A surface Si atom (bonded to 4 O; 2.9 Å below the surface's top heavy atom; one of 4 alike) of F-terminated α-cristobalite SiO2(101) (4.9 F/nm²) was studied in r2SCAN on r2SCAN+rVV10 geometries, where its Q_Bader of Si (ground state) equals 3.24 e and its Bader atomic charge q(Si) in the core-hole final state, hole charge counted equals 3.52 e.
Within r2SCAN+rVV10, B-doped wurtzite AlN with B on 16.7% of cation sites ((0001) film at -1% biaxial strain, one quasi-random Al40B8N48 cell) (remark: not checked against measurements) is found to have a static relative permittivity εr normal to c at constant strain of 8.34 and a κ33 (static, fixed strain) of 10.20.
the Cu + Rb system (two neutral atoms in free space) (lowest electronic state found, relative to the separate atoms) was studied in scalar-relativistic r2SCAN (remark: not checked against measurements), where its interaction energy ΔE_int at 2 Å equals 0.380 eV, its interaction energy ΔE_int at 2.2 Å equals -0.672 eV and its interaction energy ΔE_int at 2.4 Å equals -1.240 eV.
Within RPBE on r2SCAN geometries, dissolved Au in CoSi2 (space group Fm-3m) (rich limits set by the pure elements or spontaneous vacancies, ignoring other compounds) (remark: the same calculation in r2SCAN missed its lab check; this route is in doubt) is found to have an equilibrium activation energy for diffusion by the Si vacancy mechanism, relative to its most stable site (Co-rich limit) of 1.78 eV and an equilibrium activation energy for diffusion by the Si vacancy mechanism, relative to its most stable site (Si-rich limit) of 3.84 eV.
AlN with dual cation substitution by Ca (12.5%) and Zr (12.5%) in the layered-hexagonal (h-BN-type) phase, layers held planar (stress-free, one quasi-random Al36Ca6Zr6N48 cell) was studied in HSE06 on r2SCAN+rVV10 geometries (remark: not checked against measurements), where its energy relative to the wurtzite phase equals 165.7 meV per formula unit.
Within transition-state theory on CCSD(T)//PBE0-D3(BJ), the gas-phase reaction BH2(OtBu) → BH + tBuOH (remark: not checked against measurements; the saddle lies below the separated products) is found to have a log10 k∞ (s⁻¹) at 200 °C of -35.5, a log10 k∞ (s⁻¹) at 300 °C of -26.8 and a log10 k∞ (s⁻¹) at 400 °C of -20.7.
Within ωB97M-V//ωB97X-D3(BJ), the reaction SnH2(CO)(g) → SnH2(g) + CO(g) (remark: not checked against measurements) is found to have a bond dissociation energy (BDE) at 0 K of 0.38 eV.
Within r2SCAN meta-GGA, nitrogen incorporated on the oxygen sublattice in hafnon (HfSiO4) (in its lowest form at each charge) (remark: the supercell may bias an open shell's anisotropy; not checked against measurements) is found to have a strain derivative of the formation energy in charge state 0 under tensile biaxial strain in the (001) plane of -44 meV/%, a lowest slope of formation energy vs. tensile strain among defect orientations, uniaxial stress along [100], charge 0 of -44 meV/% and a strain derivative of the defect formation energy for uniaxial stress along [100] (tensile strain positive), charge state 0, maximum over defect orientations of 2 meV/%.
An In atom (neighbours O at 2.08, 2.08, 2.12, 2.15 and 2.33 Å; nearest metal Ga at 3.00 Å; 4.99 Å from the defect) at an O vacancy (charge +1; the missing O was bonded to 1 In and 2 Zn; nearest metals Zn at 1.5 Å, In at 2.0 Å, Zn at 2.6 Å, Zn at 3.3 Å and Zn at 3.4 Å) in amorphous phase of In-Ga-Zn-O with 2:1:3 cation stoichiometry was studied in HSE06 on r2SCAN geometries (remark: a learned potential made the glass; it may ionize in a larger cell; this form is never the stable one in HSE06), where its s-like net spin within the atom's PAW radius equals 0.003 electrons, its np↑ − np↓ within the atomic PAW sphere equals 0.001 electrons and its spin-up minus spin-down d occupation in the atom's PAW sphere equals 0.000 electrons.
Within r2SCAN+rVV10, layered hexagonal (held flat) Al0.67Sc0.33N with Mg on 12.5% of the cation sites and compensating vacancies on 4.17% of the N sites (stress-free, one quasi-random Al26Sc16Mg6N46 cell) (remark: not checked against measurements) is found to have a unit-cell parameter a of 3.478 Å and a c lattice parameter of 4.296 Å.
Within HISS + transition-state theory with a kT/h prefactor, Si dangling bond with two N and one O back bonds near the Si(001)/Si4O5N2 interface (4.1 Å into the amorphous Si4O5N2 from interface 1, total charge 0, reaction: Si-F + H2O → Si-OH + HF) (remark: one path at one site in one model; an end point may not be fully relaxed; not checked against measurements) is found to have a log₁₀ of the forward reaction rate (s⁻¹) including zero-point energy at 125 °C of -8.3 and a log₁₀ of the forward reaction rate (s⁻¹) including zero-point energy at 400 °C of 0.6.
Within transition-state theory on r2SCAN+rVV10, the reaction MoO2Cl2 → MoO2Cl* + Cl* at a full inhibitor layer of trimethoxy(propyl)silane (bound by Si(nPr)(OMe)3 → SiC6H15O3* + ½ H2; 1.9 per nm²) on bare Ru(0001) (1.57 nm² cell, gas at 10 Pa) (remark: not checked against measurements; from a constrained structure, not a true saddle; the adsorbed precursor is ionized, so this holds only at about one per cell; the inhibitors move aside, over an unknown barrier; the rate leaves out the wait in a deeper state, so may be far too fast; the top may be a constrained point on the way into the layer; with estimated vibrations) is found to have a log10 of the site-normalized net reaction rate in s⁻¹ at 250 °C, with competing channels neglected of 3.7, a log10 of the site-normalized net reaction rate in s⁻¹ at 400 °C, with competing channels neglected of 2.8 and a log10 of the site-normalized net reaction rate in s⁻¹ at 550 °C, with competing channels neglected of 2.3.